DFT results

| formula | space group | experiment | functional | remark | E_f [eV atom⁻¹] |
|---|---|---|---|---|---|
| EuGa2P2 | P2/m | - | PBE+U | - | -0.68 |
| Se2Te6V3W | P3m1 | - | revPBE | doubtful: it includes the strain energy of another functional's geometry | -0.27 |
| Al4As2NP | R3m | - | DFT (LDA) | doubtful: it includes the strain energy of another functional's geometry | -0.55 |
| CuZnPb2O6 | R3 | - | DFT (PBE) | - | -0.84 |
| VPbS2 | P63/mmc | - | AM05 | - | -0.80 |
| cattierite (CoS2) | - | formation enthalpy = -140.2 kJ/mol (cattierite, 298 K) | DFT (LDA) | doubtful: it includes the strain energy of another functional's geometry | -0.67 |
| Sc2Ge2Te5 | P-3m1 | - | LAK | doubtful: it includes the strain energy of another functional's geometry | -0.60 |
| MgZnO2 | P3m1 | - | DFT (PBE) | - | -2.05 |